Calculated properties

Formula & Symmetry & measured & Theory & Result \\
\hline
orthorhombic PtRbCsS2 & Imm2 & - & r²SCAN+rVV10 shifted to the HSE06 gap & na(589 nm) 2.77; refractive index n along [010] at λ = 589 nm 2.36; refractive index along the c axis at 589 nm 2.10 \\
orthorhombic CaZrO3 (calcium zirconium trioxide) & Cmcm & CaZrO3 (orthorhombic perovskite, Pnma): refractive index 2.05 (at 589 nm, least principal value), refractive index 2.06 (at 589 nm, greatest principal value) & r²SCAN shifted to the HSE06 gap & na(589 nm) 2.10; refractive index n along [010] at λ = 589 nm 2.00; refractive index along the c axis at 589 nm 2.00 \\
LiYbAlCl6 & P-31c & - & r²SCAN shifted to the HSE06 gap+SOC & refractive index perpendicular to the c axis at 589 nm 1.83; refractive index along the c axis at 589 nm 1.84 \\
C9H13Cl2N3O & P-1 & - & r²SCAN+rVV10 shifted to the HSE06 gap & refractive index for 589 nm light polarised at an angle of 26° to the a-axis 1.62; refractive index at 30° from [001] at a wavelength of 589 nm 2.00; refractive index at 589 nm in a direction 40° from the b axis 2.10 \\